We ran DFT-PBEsol on Cu2ScGaO4 [P-3m1] and found that its calculated smallest direct gap is 1.532 eV.